According to PET-OMat-S (machine-learned potential), cubic CGe7Si8 [F-43m] has a formation energy of 0.15 eV/atom.

According to PBE+D3(BJ), hexagonal SeTeTi [P-6m2] has a formation energy of -0.77 eV/atom.

According to SevenNet-l3i5 (machine-learned potential), MgZnAl4O8 [Cm] has a formation energy of -2.66 eV/atom.

At the MACE-MPA-0 (machine-learned potential) level, Cu3GeO4 [Cm] (remark: doubtful: it includes the strain energy of another functional's geometry) shows a formation energy of -0.68 eV/atom.

At the LAK level, orthorhombic HfNb2O9Pb3 [Cmmm] (remark: doubtful: it includes the strain energy of another functional's geometry) shows a formation energy of -2.42 eV/atom.

According to DFT (PBE), trigonal ordered Sn0.75Ge0.25Se2 [P-3m1] (remark: doubtful: it includes the strain energy of another functional's geometry) has a formation energy of -0.26 eV/atom.

According to DFT (PBEsol), rhombohedral ordered Sc0.875Ga0.125N [R-3m] (remark: doubtful: it includes the strain energy of another functional's geometry) has a formation energy of -2.12 eV/atom.

According to DFT-LDA, hexagonal BInN2 [P-6m2] has a formation energy of 0.81 eV/atom.

According to DFT-LDA, cubic CuSe [F-43m] (remark: doubtful: it includes the strain energy of another functional's geometry) has a formation energy of -0.10 eV/atom. In the lab, CuSe (α, P63/mmc) shows a formation enthalpy of -39.5 kJ/mol (298.15 K, direct synthesis calorimetry).

According to LAK, tetragonal CdMnO4Pb2 [P4/mmm] (remark: doubtful: it includes the strain energy of another functional's geometry) has a formation energy of -1.36 eV/atom.

At the DFT (PBE) level, Sn3Ge8Si3 [Cm] shows a formation energy of 0.07 eV/atom.

According to PET-OMat-S (machine-learned potential), trigonal ordered K0.5Li0.5S [P3m1] has a formation energy of -0.81 eV/atom.